Relaxed structures from a DFT study of the aqueous oxidation of the Si-Sn bond of SiF3-SnH3 (a cluster model of SiGeSn) by H2O2; 3 further explicit waters, multistep oxidation

They can include metastable forms and fragments. Learned potentials proposed many of the starting structures.

The reactants' complex (3 F, 11 H, 5 O, 1 Si and 1 Sn atoms, singlet), relaxed in B3LYP-D4 in a continuum of water:
21
pbc="F F F"
F -2.578 -0.166 -0.935
Si -1.652 -0.952 -1.992
F -1.568 -0.008 -3.291
F -2.643 -2.13 -2.495
Sn 0.534 -1.97 -1.102
O -0.78 2.358 -0.567
O -0.04 1.315 -1.233
O 1.004 0.227 2.546
O 2.168 1.33 0.284
O -1.51 1.024 1.652
H 1.841 -1.13 -1.8
H 0.547 -3.615 -1.566
H 0.518 -1.822 0.595
H -1.106 1.896 0.256
H 0.821 1.302 -0.724
H 1.286 0.516 3.429
H 1.096 -0.74 2.552
H 2.829 0.71 -0.059
H 1.844 0.921 1.12
H -1.957 0.232 1.315
H -0.654 0.699 2.016

The products' complex (3 F, 11 H, 5 O, 1 Si and 1 Sn atoms, singlet), relaxed in B3LYP-D4 in a continuum of water:
21
pbc="F F F"
F -0.179 1.653 1.033
Si -1.388 0.491 1.032
F -2.559 -0.749 1.064
F -1.951 1.045 2.463
Sn -0.53 -2.835 1.073
O -0.204 -0.734 1.051
O 2.323 1.303 -1.5
O -1.993 1.109 -0.391
O 2.247 -0.157 0.754
O -0.21 1.898 -2.34
H -1.339 -3.062 2.544
H 1.108 -3.292 1.047
H -1.392 -3.096 -0.362
H -0.312 2.854 -2.464
H 1.406 1.513 -1.815
H -2.756 0.635 -0.754
H -0.87 1.66 -1.647
H 0.795 -0.468 0.954
H 2.313 0.355 -0.101
H 2.74 -0.978 0.606
H 2.751 0.856 -2.247

An intermediate (3 F, 11 H, 5 O, 1 Si and 1 Sn atoms, singlet), relaxed in B3LYP-D4 in a continuum of water:
21
pbc="F F F"
F 1.126 2.152 -1.33
Si -0.331 1.458 -1.63
F 0.049 1.277 -3.273
F -1.429 2.63 -1.957
Sn -0.88 -1.088 -1.547
O -0.668 2.764 0.78
O -0.757 1.457 0.116
O -0.611 -2.072 2.335
O 2.653 -0.716 0.253
O 0.689 0.062 1.724
H -1.847 -1.629 -0.229
H -1.717 -1.55 -2.979
H 0.563 -2.031 -1.51
H -1.212 -2.207 1.58
H 0.089 0.602 1.094
H -1.192 -1.972 3.106
H 3.17 0.034 -0.085
H 2.251 -1.12 -0.536
H 0.17 -0.777 1.999
H -1.608 2.966 0.928
H 1.491 -0.241 1.162

An intermediate (3 F, 11 H, 5 O, 1 Si and 1 Sn atoms, singlet), relaxed in B3LYP-D4 in a continuum of water:
21
pbc="F F F"
F -0.308 1.277 -0.384
Si 1.389 1.162 -0.781
F 3.038 1.036 -1.214
F 1.202 2.439 -1.799
Sn 1.975 1.505 1.713
O -1.672 0.332 1.723
O -1.043 -0.945 1.906
O 1.053 -0.35 -1.463
O -2.979 -1.409 -1.692
O -0.747 -1.898 -0.532
H 1.413 0.176 2.671
H 1.237 2.9 2.401
H 3.662 1.62 2.04
H -3.104 -1.927 -2.504
H -0.18 -0.722 2.318
H -1.212 0.694 0.925
H 1.825 -0.813 -1.825
H -1.632 -1.701 -1.015
H -3.04 -0.481 -1.973
H -0.023 -1.292 -0.94
H -0.855 -1.603 0.426

An intermediate (3 F, 11 H, 5 O, 1 Si and 1 Sn atoms, singlet), relaxed in B3LYP-D4 in a continuum of water:
21
pbc="F F F"
F 0.035 -2.724 1.314
Si -0.623 -1.184 1.175
F -2.148 -1.801 0.81
F -0.957 -1.061 2.815
Sn 1.752 -0.051 1.338
O -1.255 0.509 0.843
O -2.704 0.74 0.818
O 1.073 0.418 -2.247
O -0.372 -1.438 -0.854
O -0.462 2.021 -0.908
H 1.808 1.672 1.511
H 2.844 -0.363 0.027
H 2.602 -0.637 2.732
H -0.803 1.333 -0.116
H -3.042 -0.155 0.609
H 2.005 0.386 -1.969
H 1.075 0.438 -3.218
H -1.212 -1.557 -1.328
H 0.158 -0.788 -1.382
H 0.036 2.745 -0.488
H 0.189 1.498 -1.482
